Task: estimate the DFT (LDA) result for rhombohedral VCu<sub>3</sub>SeS<sub>3</sub> in R3m (remark: doubtful: it includes the strain energy of another functional's geometry).
Answer: energy of mixing from Cu3VSe4 and Cu3VS4 in the P-43m structure -2.984 meV/atom